Computed values

## CuZnAs [P-3m1]
PET-MAD-S 1.6 (machine-learned potential) results
polycrystalline shear modulus in the Voigt-Reuss-Hill approximation: 21.91 GPa
isotropic Young's modulus in the Voigt–Reuss–Hill (VRH) scheme: 60.63 GPa
C11: 141.3 GPa
C12: 64.33 GPa
C13: 55.56 GPa
C33: 147.8 GPa

## rutile PbO2, Si_{Pb} defect, substituted fraction x = 1/8
PBEsol results
substitutional energy: -4.1 eV